| compound | space group | method | result |
|---|---|---|---|
| monoclinic silver(I,III) oxide | - | r²SCAN | elastic constant (C44) 18.8 GPa; elastic constant (C55) 25.2 GPa; elastic constant (C66) 36.0 GPa; elastic constant (C15) 12.9 GPa; elastic constant (C25) 2.7 GPa; elastic constant (C35) -18.7 GPa |
| Co3Mn3Ti2O16 | Cm | r²SCAN+U shifted to the HSE06 gap | computed onset above band gap 0.00 eV; onset of direct absorption at 10 per μm 2.93 eV; direct absorption at 589 nm 0.00 per μm; efficiency of an ideal solar cell 0.5 μm thick by direct absorption 8.5 % |
| La₂MgNi₄Ge₃ | P4̄m2 | r²SCAN | electrons per atom (filled shells, Ge 4s) 1.4; band centre from the Fermi level (filled shells, Ge 4s) -8.89 eV; electrons per atom (filled shells, Ge 4p) 3.2; band centre from the Fermi level (filled shells, Ge 4p) -3.04 eV |
| LiCaNp₂O₈ | C2/m | r²SCAN | computed whole band gap of the insulating spin 1.77 eV |